First-principles data

hexagonal Hf4Zr5 (No. 194); DFT-PBEsol; magnetic moment per atom: 0.00 Bohr magnetons per atom
tetragonal FrLi3Al8Sb4Te8 (No. 119); r2SCAN+D4; magnetic moment per atom: 0.00 Bohr magnetons per atom
monoclinic ordered Pb2Zr0.5Ti0.5O6 (No. 14); r2SCAN+rVV10; magnetic moment per atom: 0.00 Bohr magnetons per atom
MoTeSe (P-3m1); rev-vdW-DF2; magnetic moment per atom: 0.00 Bohr magnetons per atom
tetragonal BaLa6ThAs7O (No. 123); r2SCAN+rVV10; magnetic moment per atom: 0.00 Bohr magnetons per atom
K6Ir2O9 (Cm); DFT-r2SCAN; magnetic moment per atom: 0.00 Bohr magnetons per atom
tetragonal HgInGaS4 (No. 82); HSE06+D3; magnetic moment per atom: 0.00 Bohr magnetons per atom
Ni3(PO4)2 (Cmce); DFT-HSE06 (remark: the magnetic order is undecided); magnetic moment per atom: 0.15 Bohr magnetons per atom